monoclinic CsTaAsPO8 [Cm] by DD-PBE0 => calculated band gap 6.75 eV